DFT results

| compound | system | functional | remark | result |
|---|---|---|---|---|
| elementary step HfI* → Hf* + I* on Hf/N-terminated HfN(100) | - | optB88-vdW//rev-vdW-DF2 | this method puts whole depositions too far uphill | reaction energy (each species adsorbed separately) 0.46 eV |
| Ir(cod)(Cp)* → Ir(cyclo-CH₂CH₂CHCHCH₂CHCHCH)(Cp)* + H* step on Ir(100) | cod: 1,5-cyclooctadiene | rev-vdW-DF2 | this method puts whole depositions too far uphill; an adsorbate's ring lies on the surface, and has nearly left its metal | reaction energy (each species adsorbed separately) -3.32 eV |
| CHC(O)CHC(O)O(ads) → CC(O)CHC(O)O(ads) + H(ads) on the Rh(100) surface | - | r2SCAN+rVV10//rev-vdW-DF2 | not checked against measurements | reaction energy (each species adsorbed separately) -0.02 eV |
| the reaction CH3N(CH3)CH2CHN(CH3)CH3* → CH3N(CH3)CHCH2* + N(CH3)2* on Al-terminated NiAl(100) | - | rev-vdW-DF2 | not checked against measurements | reaction energy (each species adsorbed separately) -1.46 eV |
| β-Si3N4(0001) with 6.0 NH2 and 6.0 NH per nm² | reaction N-SiH(NMe2)2* + NH2 → N-SiH(NH2)(NMe2)* + NMe2 (ligand's substitution by a radical; following N-H* + SiH(NMe2)3 → N-SiH(NMe2)2* + HNMe2; the grafted Si is bonded to one NH of the surface), 1.50 nm² cell | HSE06-D3(BJ)//r2SCAN+rVV10 | not checked against measurements | reaction energy (from the separated reactants to the separated products) -0.57 eV; reaction energy (from the separated reactants to the adsorbed products, before desorption) -0.98 eV; desorption energy of the gaseous product 0.41 eV |
| reaction [CH3][N]1[SiH]2[N]([CH3])[C]12[CH3]* → cyclo[C(CH3)N(CH3)SiHN(CH3)]* on Ni/Si-terminated NiSi(010) (axes b < a < c) | - | r2SCAN+rVV10//rev-vdW-DF2 | not checked against measurements; a pose with a barely broken bond is lower | reaction energy (each species adsorbed separately) -0.14 eV |
| dissociation of adsorbed HCOOH into adsorbed HCOO and H on N(CH₃)₂-precovered Mo(110) (4.5 N(CH₃)₂ per nm²) | in-plane cell area 1.12 nm² | RPBE//rev-vdW-DF2 | not checked against measurements; the layer rearranges into a higher form than its reference, and a lower one may exist; an adsorbed state may be short-lived | reaction energy (each species adsorbed separately) -0.85 eV |
| otherwise uncovered (10-10) surface of GaN | reaction H* + H* → H2(g) (recombinative desorption) at two bonded surface atoms (In-H and N-H), A = 1.32 nm² per surface cell | r2SCAN+rVV10 | not checked against measurements | reaction energy (to the separated products) 2.27 eV |
| Si(110) with every top Si atom bearing a single H | etch step (*Si)(*SiH)Si(OH)2 + OH(g) → Si-O-Si, with the radical bridging the two atoms whose bond has parted (OH• breaking the Si-Si chain bond; once the site has reacted with 1 H2O), surface area of 1.25 nm² per cell | HSE06-D3(BJ)//r2SCAN+rVV10 | not checked against measurements; its electronic state is in doubt | reaction energy (from the separated reactants to the product) -2.35 eV |
| otherwise uncovered (110) surface of GaAs | reaction C2H5* + H* → C2H6(g) (recombinative desorption) at two bonded surface atoms (Ga-C2H5 and As-H), A = 1.35 nm² per surface cell | HSE06-D3(BJ)//r2SCAN+rVV10 | not checked against measurements | reaction energy (to the separated products) -0.06 eV; reaction energy (to the adsorbed products, before desorption) -0.38 eV; desorption energy of the gaseous product 0.32 eV |
| glassy Si₂N₂O | reaction Si-N + CH3OH → Si-OCH3 + H-N of one molecule with one Si-N bond, 3 typical bonds, averaged | PBE0-D3(BJ) on r2SCAN+rVV10 geometries | the same calculation in r2SCAN+rVV10 missed its lab check on reaction energies; a learned potential made the glass; at some sites the attacked bond doesn't fully break | reaction energy (from the free gas and the empty glass, negative if favourable) 2.01 eV |
| glassy Si₄O₅N₂ | reaction Si-N + HCl → Si-Cl + H-N of one molecule with one Si-N bond, 3 typical bonds, averaged | r2SCAN+rVV10 | this method missed its lab check on reaction energies; a learned potential made the glass; many such bonds gave no path; at some sites the attacked bond doesn't fully break | reaction energy (from the free gas and the empty glass, negative if favourable) 0.85 eV |